Computed values

* trigonal hafnium zirconium titanium nitride HfZrTiN3 (P3m1, No. 156), +0.5% uniaxial strain along [0001]: LAK average DOS within approximately ±0.2 eV of the Fermi level 0.346 states/eV per atom
* trigonal gallium aluminum arsenide GaAlAs2 (P3m1, No. 156): PBE+D3(BJ) mean atomic volume 23 Å³/atom